Calculated properties

GGA-PBEsol run on PtPb2 (No. 140), point defect As_Pb, 1 in every 16 substituted finished: density of states within about 0.4 eV of the Fermi level = 0.480 states/eV per atom
GGA-PBEsol run on Ba2CuO3 (No. 71), point defect Hf_Cu, 1 in every 5 substituted finished: density of states within about 0.4 eV of the Fermi level = 0.129 states/eV per atom
HSE run on Ir2Rh (I41/amd) finished: density of states within about 0.4 eV of the Fermi level = 0.803 states/eV per atom
rev-vdW-DF2 run on Sr3CaAl8 (Cm), neutral Sr vacancy (next to 12 Al, 3 Ca and 1 Sr), 36-atom cell finished: density of states within about 0.4 eV of the Fermi level = 0.500 states/eV per atom
BEEF-vdW run on Ti5Si4 (No. 92) finished: density of states within about 0.4 eV of the Fermi level = 0.652 states/eV per atom
r²SCAN+rVV10 run on MnFe3Ni8 (F222) finished: density of states within about 0.4 eV of the Fermi level = 0.680 states/eV per atom, spin polarisation near the Fermi level = -57.23 %, largest spin moment on one atom = 3.558 μB
HSE run on Y2Ir4NiGa3 (No. 21), point defect Au_Ir (site 1 of 3), 1 in every 12 substituted finished: density of states within about 0.4 eV of the Fermi level = 0.362 states/eV per atom
r²SCAN run on Li4Ba3Bi4 (No. 12), point defect Li_i^{0}, 33 atoms per supercell finished: density of states within about 0.4 eV of the Fermi level = 0.101 states/eV per atom
GGA-PBEsol run on LiFe3C (No. 221) finished: density of states within about 0.4 eV of the Fermi level = 0.851 states/eV per atom, spin polarisation near the Fermi level = -61.31 %, shear modulus (Hill average) = 89.15 GPa, Young's modulus (Hill average) = 232.2 GPa, elastic constant C11 = 380.4 GPa, elastic constant C12 = 103.7 GPa
HSE run on LaIr2Zn2B (No. 123) finished: density of states within about 0.4 eV of the Fermi level = 0.229 states/eV per atom
HSE run on HfZn3Ga3 (No. 166), point defect Ni_Zn, Ni doping level: 8.33% finished: density of states within about 0.4 eV of the Fermi level = 0.299 states/eV per atom
r²SCAN+D3(BJ)-ATM run on CaHfAg2Sb4 (P4mm), neutral Sb interstitial, 32-atom cell finished: density of states within about 0.4 eV of the Fermi level = 0.338 states/eV per atom